DFT results

transition-state theory on rev-vdW-DF2//r2SCAN+rVV10 predicts that the reaction [C3H8N]* + Hf(NMe2)4 → NMe2* + [C3H8N]Hf(NMe2)3* (Hf(NMe2)4 = tetrakis(dimethylamido)hafnium) at a full inhibitor layer of trimethylamine (bound by NMe3 → C3H8N* + ½ H2; 3.2 per nm²) on clean Ru(0001) surface (1.57 nm² surface unit cell, gas-phase pressure of 10 Pa) (remark: not checked against measurements; from a constrained structure, not a true saddle; the true top may be higher; with estimated vibrations) has a log10 of the rate constant of the reaction from the adsorbed state in s⁻¹ (250 °C) of -4.5.
transition-state theory on rev-vdW-DF2//r2SCAN+rVV10 predicts that the reaction Ru(C6H6)(chd·H)* + H2 → RuH(C6H6)(chd·H)* + H* (with that H on an atom that held the fragment) on amorphous Si3N4 with 4.3 NH2 and 4.3 NH per nm², carrying the product of N-H* + Ru(C6H6)(chd) → N-Ru(C6H6)(chd·H)* (1.16 nm² cell, gas at 10 Pa) (remark: not checked against measurements; a lower path may exist; its edge-sharing tetrahedra may be unusually reactive; one patch of a glass that a learned potential made; the precursor's own reaction is doubtful; the slab has a lower form; with estimated vibrations) has a log10 of the rate constant of the reaction from the adsorbed state in s⁻¹ (250 °C) of 7.4.